DFT results

compound  symmetry  case  functional  remark  result
H-transfer step from adsorbed CH2C(CH)CH2 to the Ru(0001) surface, CH2C(CH)CH2* → CH2C(C)CH2* + H*  -  -  harmonic transition-state theory on r2SCAN+rVV10//rev-vdW-DF2  the same calculation in rev-vdW-DF2 missed its lab check on barriers  log10 of the forward rate constant in s⁻¹ at 200 °C 11.2; log10 of the forward rate constant in s⁻¹ at 300 °C 11.6; log10 of the forward rate constant in s⁻¹ at 400 °C 11.8; log₁₀(k_−1/s⁻¹), reverse step, per site with θ = 1 for each reacting adsorbate, T = 300 °C 7.6
silicon dangling bond with three oxygen back bonds near the interface between SiO2 and Si(001) (model 3)  -  3.6 Å into the amorphous SiO2 from interface 2, total charge 0, reaction: Si• + HCl → Si-Cl + H  DFT (r2SCAN)  one path at one site in one model; the released atom ends up bonded, not free; not checked against measurements  initial-state energy relative to the isolated neutral dangling bond and gas-phase HCl -0.27 eV; relative energy of the transition state (zero: separated neutral dangling bond and HCl gas molecule) 0.13 eV; ΔE_rxn (separated reactants → separated products) -0.43 eV
gas-phase reaction SnH3(NHMe) → SnH2 + MeNH2  -  -  transition-state theory on PBE0-D3(BJ)  not checked against measurements  log10(k∞/s⁻¹) at 200 °C -7.2; log10(k∞/s⁻¹) at 300 °C -3.6; log10(k∞/s⁻¹) at 400 °C -1.1
(Lu, Nb) co-doped monoclinic ZrO2 (P21/c) with 3.12% Lu and 3.12% Nb on the cation sites  -  zero external stress, random alloy modelled by one Zr30LuNbO64 SQS  r2SCAN+rVV10  not checked against measurements  VRH bulk modulus 166 GPa; Hill-averaged shear modulus 93 GPa
gas-phase reaction SiF(CH3)3 → SiF(CH2)(CH3)2 + H  -  -  a collision-limit estimate on CCSD(T)//PBE0-D3(BJ) with Lindemann falloff  not checked against measurements  log10 of an upper bound on the rate constant in s⁻¹ at 300 °C, in 100 Pa of N2 -21.0
chlorinated monoclinic HfO2(-111), with 2.3 terminal Cl and 6.9 bridging Cl per nm²  -  etch step *HfCl3 + *O + HF(g) + H2O(g) → *HfCl3-F + *O-H + H2O(g) (HF splitting its H-F bond over HfCl3 and O, with H2O as the proton's relay), 1.31 nm² cell  r2SCAN+rVV10  not checked against measurements; includes the strain of a crowded layer  ΔE (separated reactants → separated products) 0.29 eV; best-site net reaction energy including product desorption, relative to the separated reactants -0.54 eV
neutral In atom interacting with a neutral Ir atom in vacuum  -  most stable electronic state found, E = 0 for the dissociated atoms  scalar-relativistic PBE0  not checked against measurements  interatomic potential energy U(r) at r = 0.4 Å 8287.7 eV; interatomic potential energy U(r) at r = 0.45 Å 5748.3 eV; interatomic potential energy U(r) at r = 0.5 Å 4114.9 eV; interatomic potential energy U(r) at r = 0.6 Å 2259.7 eV; interatomic potential energy U(r) at r = 0.7 Å 1294.7 eV; interatomic potential energy U(r) at r = 0.8 Å 759.4 eV
adlayer of cod on Si-terminated PtSi(011) (axes b < a < c)  -  1.58 nm² cell, cod: 1,5-cyclooctadiene  rev-vdW-DF2  not checked against measurements; lies above a mixture of thinner and denser layers in rev-vdW-DF2  average E_ads at 1.3 adsorbates/nm², negative for exothermic adsorption -1.95 eV
4H-SiC  -  C interstitial, 4H polytype, charge -2, C1 symmetry, local vibrational mode: the highest of 2, an asymmetric C-C-Si stretch  RPBE at r2SCAN's lattice  -  harmonic frequency ω 1326 cm^-1
2H-WSe2:Nb (P63/mmc, [Nb] = 3.2×10²⁰ cm⁻³, 2% of W sites)  -  layered bulk, neutral dopants in a periodic supercell, undoped r2SCAN+rVV10 lattice parameters, without SOC  TASK on r2SCAN+rVV10 geometries  not checked against measurements  hole–dopant scattering potential (rms matrix element × cell volume) for states 1.16 Å⁻¹ apart and 0.22 eV from the band edge 19 eV Å³
Co substituting for Ir at the Σ3 (112)[1-10] symmetric tilt grain boundary in CsCl-type IrAl  -  one solute atom per 0.88 nm²  DFT (PBEsol)  not checked against measurements  segregation energy at the most stable site, relative to a substitutional site in bulk IrAl (negative = favorable segregation) 0.01 eV
hydroxylated monoclinic ZrO2(001), with 7.5 bridging OH per nm²  -  reaction O-H* + O-Hf(NEtMe)3* → (O)2Hf(NEtMe)2* + HNEtMe (later ligand exchange; following O-H* + Hf(NEtMe)4 → O-Hf(NEtMe)3* + HNEtMe; the grafted Hf is bonded to two O and one OH of the surface), 1.07 nm² cell  r2SCAN+rVV10  -  q_Bader of the reacting O atom at the TS -1.35 e; q_Bader of the reacting H atom at the TS 0.59 e; q_Bader of the reacting Hf atom at the TS 2.59 e; q_Bader of the reacting N atom at the TS -1.25 e
the Si vacancy on Rh/Si-terminated MnP-type RhSi(010)  -  ideal cut  RPBE + transition-state theory with r2SCAN vibrations  the same calculation in r2SCAN missed its lab check on pure metals' adatoms; a lower path may exist  log10 of the defect diffusivity perpendicular to [100] in cm²/s at 300 °C -12.1; log₁₀ δD (surface mass transport, cm³/s, 100 °C, across [100], stoichiometric) -34.5; log₁₀ δD (surface mass transport, cm³/s, 300 °C, across [100], stoichiometric) -25.5; log₁₀ δD (surface mass transport, cm³/s, 400 °C, across [100], stoichiometric) -23.0
amorphous phase of In-Ga-Zn-O with 1:2:1 cation stoichiometry  -  O atom (of a hydroxyl; neighbours In at 2.12 Å (which has 6 O), In at 2.31 Å (6 O); H at 0.967 Å; 0.97 Å from the defect) at interstitial H (charge +1; as a hydroxyl; nearest metals In at 2.7 Å, Ga at 2.9 Å, In at 2.9 Å, Ga at 3.2 Å and Ga at 3.3 Å), broadened by 1 eV, energy scale aligned to the experimental peak of ZnO  r2SCAN with a full core hole  not checked against measurements; a learned potential made the glass; includes a lasting rearrangement of the glass  O K-edge absorption cross section at the 1st of 2 peaks 1.22 Mb; maximum cross-section σ_max of O K-edge absorption peak 2 of 2 0.60 Mb
solid Sn(C7H5O2)(Me)3 (C7H5O2 has SMILES O=c1cccccc1[O-])  -  molecular crystal in the P21/c structure, primitive cell of 4 formula units  rev-vdW-DF2  -  calculated density 1.760 g/cm^3; cell edge length parallel to the unique axis 8.551 Å
a-InGaZnO4 (cooling rate 3 K/ps)  -  O atom (bonded to 3 In and 1 Ga at 1.84 to 2.19 Å), sample 3, generated by quenching, no defect introduced  HSE06 on r2SCAN geometries  such values missed their lab check; a learned potential made the glass  oxygen-17 quadrupolar coupling C_Q 1.99 MHz
Ni(CO)4 adsorbed on (111)-oriented NiSi with Ni/Si termination after predeposition of 5.2 Si atoms/nm²  -  lateral cell area: 1.16 nm²  rev-vdW-DF2  the surface itself rearranges; an adsorbed state may be short-lived  nearest surface Si distance from adsorbate Ni 2.39 Å; shortest bond between an Ni atom of the adsorbate and an Ni atom of the surface 2.53 Å; nearest surface Ni distance from adsorbate C 1.93 Å; nearest surface Si distance from adsorbate C 1.88 Å; nearest surface Si distance from adsorbate O 1.72 Å; d_max(Ni-C) within the adsorbate 2.08 Å
beta-Si3N4  P63/m, No. 176  Hf replacing Si, M_tot = 1 μ_B at q = -1, M_tot = 0 μ_B at q = -2  HISS  such values missed their lab check  PL FWHM (0 K, hole capture, initial charge -2) 0.79 eV
CCH2CHC* + O* -> CCHCHC* + OH* on Rh (211)  -  -  rev-vdW-DF2  not checked against measurements  reaction energy for separately adsorbed reactants and products -0.45 eV
NH2O⁻-mediated Si–N bond breaking in the Si(NH2)3-NHSiH3 cluster model of silicon nitride in water  -  extra explicit waters: 3, etchant: 1 M, mechanism: associative  PBE0-D3(BJ)/SMD//B3LYP-D4  this method missed its lab check; ωB97M-V's Si-N barriers are far below those from measured etch rates  Gibbs energy of activation at 25 °C taken as the largest increase from the reactants or any preceding minimum 61.2 kJ mol⁻¹; log10(k_Eyring/s⁻¹) per bond at 25 °C with 1 mol/L etchant 2.1
Ce-doped polar orthorhombic HfO2 (Pca2₁) with Ce on 12.5% of cation sites  -  film orientation (111), +2% biaxial strain, Hf28Ce4O64 simulation cell, one quasi-random structure  DFT-LDA  not checked against measurements  theoretical bandgap energy (counting any defect levels) 1.99 eV
α-cristobalite SiO2 (101) with silanol number α_OH = 4.9 nm⁻² (single silanols)  -  C atom (bonded to H, O and 2 C; one of 3 alike) of intact adsorbed Al(OiPr)3, coverage 0.61 × 10¹⁴ cm⁻²  PBEsol ΔSCF on r2SCAN+rVV10 geometries  its lab check passed, but had no case like this  C 1s BE (vs. E_vac of the adsorbate-free surface, one-point calibration to experiment) 291.57 eV
wurtzite AlN with 4.17% of the anions replaced by P  -  variable-cell relaxation to zero stress, Al48P2N46 supercell  r2SCAN+rVV10  -  ε_11^S (static, ⊥ c) 8.09; static dielectric constant parallel to c at constant strain, ε_∥^S 9.88
the reaction Ni(tmeda)(C2H5)Cl* + H* → Ni(tmeda)Cl* + C2H6* on Al/Ni-terminated NiAl(110)  -  tmeda: tetramethylethylenediamine  RPBE//rev-vdW-DF2  further bonds break past the saddle  energy barrier measured from the isolated adsorbed reactants 0.86 eV